Simulation summary

r²SCAN+rVV10 gives a surface Hf atom (bonded to 6 O, and to Br of the adsorbate; 1.3 Å below the adsorbate-free surface's top heavy atom; one of 2 alike) beside reacted Br2 (split into Br (on Hf) and Br (on O)) on bare monoclinic HfO2(-111) (coverage 0.76 per nm²) (remark: other products may be lower) a minimum Hf–O bond length of 2.04 Å, a longest Hf–O bond length of 2.20 Å and a bond length between surface Hf and adsorbate Br of 2.72 Å.